[LAK on r2SCAN geometries] amorphous In-Ga-O with In:Ga = 2:1, In atom (bonded to 6 O; 3.96 Å from the defect) at an O vacancy (charge +2; the missing O was bonded to 1 In and 2 Ga; nearest metals Ga at 2.1 Å, In at 2.2 Å, Ga at 2.6 Å, Ga at 2.8 Å and In at 3.6 Å) (remark: such values missed their lab check, which had only other elements; a learned potential made the glass; includes a lasting rearrangement of the glass): ¹¹⁵In nuclear quadrupole coupling constant (C_Q) = -177 MHz
[B3LYP-D4/C-PCM with no outer waters] Hf(C4H3O5)(OH)3²⁻ (aq), distorted octahedral, singlet, ligand bound by 1 alcohol O and 2 carboxyl O; ligand, in any protonation state: L-malate: length of the O–H bond to the most positive H atom = 0.967 Å, ZPVE = 291.7 kJ/mol, hafnium coordination number (CN) = 6
[hybrid DFT (HSE06)] interstitial O near the a-Al2O3/a-In3GaZn2O8 interface, site in a-Al2O3 at 1.3 Å from interface no. 1, bound to 2 O in the +2 state and to 3 Al in the -2 state (remark: one site in one model; shallow levels aren't counted; includes a wider rearrangement of the stack; the defect moves or rebonds away from this site; its depth differs with its charge): most stable defect charge state with the Fermi energy at the amorphous In3GaZn2O8 valence-band edge = 1 e, stable charge state at the CBM of amorphous In3GaZn2O8 = -2 e
[hybrid DFT (HSE06)] orthorhombic hafnia in No. 29, aluminum-scandium pair (Al_Hf–Sc_Hf), charge -1, spin 1/2, about C1 symmetry, nucleus: O with 1 Al at 1.91 Å, 1 Hf at 2.29 Å and 1 Sc at 2.57 Å, with the most spin (remark: this charge is never the stable one; the electron may be partly the host's own): ¹⁷O Fermi contact term = -48.7 MHz, ¹⁷O dipolar hyperfine coupling T (A∥ = a_iso + 2T) = -117 MHz, nuclear quadrupole coupling constant of ¹⁷O = -12.6 MHz, EFG asymmetry parameter η = 0.42, net spin within the atom's Voronoi cell = 0.767 electrons, site-projected net spin of s character (PAW sphere) = 0.012 electrons
[DD-r2SCAN] quartz (silicon dioxide) in No. 154, sulfur-sulfur pair (S_O–S_O), minimum-energy configuration at every charge state (remark: not checked against measurements): relaxation volume in charge state 0 = 40.1 Å³, dE_f/dε for biaxial strain in the (001) plane, tension positive, q = 0 = -165 meV/%, strain derivative of the defect formation energy for uniaxial stress along [100] (tensile strain positive), charge state 0, minimum over defect orientations = -94 meV/%, highest slope of formation energy vs. tensile strain among defect orientations, uniaxial stress along [100], charge 0 = -39 meV/%
[RPBE on r2SCAN geometries] Ta5N6 in P63/mcm, Ni on Ta's site, the lowest of the inequivalent sites (remark: not checked against measurements): defect formation energy of dissolved Ni, chemical potentials fixed by bulk Ni and bulk Ta = 1.85 eV
[DFT (PBEsol)] isolated Co adatom on Al(111) whose top layer contains Ta at a fraction of 1/4 (remark: the same calculation in r2SCAN+rVV10 missed its lab check on metal adatoms; a lower site may have been missed; the adatom is metastable, as it's lower once it enters or rearranges the surface; functionals disagree on its spin; the added element's arrangement is assumed): energy change on adsorbing an isolated atom on the surface (negative if bound) = -4.437 eV
[transition-state theory with Eckart tunneling on CCSD(T)//ωB97X-D3(BJ)] gas-phase reaction TaF5 + CH3CH2OH → Ta(CH3CH2O)F4 + HF (remark: the same calculation in ωB97M-V missed its lab check on rates; overstated, as the saddle lies below the reactants; its basis overbinds saddles with such heavy atoms, so the barrier is probably too low): log₁₀ of the rate coefficient in cm³ molecule⁻¹ s⁻¹ at 100 °C in the high-pressure limit = -12.3, log₁₀ of the rate coefficient in cm³ molecule⁻¹ s⁻¹ at 200 °C in the high-pressure limit = -12.8, log₁₀ of the rate coefficient in cm³ molecule⁻¹ s⁻¹ at 300 °C in the high-pressure limit = -13.1, log₁₀ of the rate coefficient in cm³ molecule⁻¹ s⁻¹ at 400 °C in the high-pressure limit = -13.3
[r2SCAN+rVV10] rock salt Al0.75Sc0.25N with P on 4.17% of the anion sites, zero stress, one Al36Sc12P2N46 special quasirandom structure (SQS): volume per cation = 18.79 Å³
[r2SCAN+rVV10] Ge(100)-2×1 with the dangling bond of every dimer atom saturated by one H, etch step (*Ge)2(*GeH)Ge• + CH3Cl(g) → (*Ge)2(*GeH)GeCl + CH3(g) (the dangling bond taking Cl from CH3Cl), periodic slab with a lateral area of 1.28 nm²: Ge-Cl distance at the transition state (a bond that the reaction forms) = 2.43 Å, scissile Cl–C bond length in the transition structure = 2.14 Å, lower bound on the imaginary frequency of the transition state = 329 1/cm
[harmonic transition-state theory on optB88-vdW//rev-vdW-DF2] breakdown of Ir(C2H4)2 already adsorbed on iridium (100) into Ir(C2H4)* and C2H4* (remark: the same calculation in rev-vdW-DF2 missed its lab check on barriers): 300 °C reverse rate constant per site at unit coverages, log10(k/s⁻¹) = 8.5
[hybrid DFT (HSE06)] O at an interstitial site in amorphous In-Ga oxide (In:Ga = 1:5 at. ratio), at a site where it sits at charge 0 as a peroxide ion, one O bonded to Ga at 1.87 and 2.12 Å, the other O to Ga at 1.89 Å (remark: a learned potential made the glass; not checked against measurements, and a related check on crystals missed; one site in one model; includes a lasting rearrangement of the glass): (0/2-) thermodynamic transition level above the valence band edge = 1.70 eV